Calculated properties

MACE-MPA-0 (machine-learned potential) run on Pb5Zr3Hf2O15 in R3m finished: V/N = 15 Å^3/atom
PET-OMAD-S (machine-learned potential) run on Pd2InBi in Pmn21 finished: V/N = 19 Å^3/atom
WC run on HfZrS2Se2 in Pm, +1.6% uniaxial strain along [010] finished: computed min. direct gap = 0.559 eV
vdW-DF-C09 run on zinc-blende GaSb in F-43m finished: V/N = 29 Å^3/atom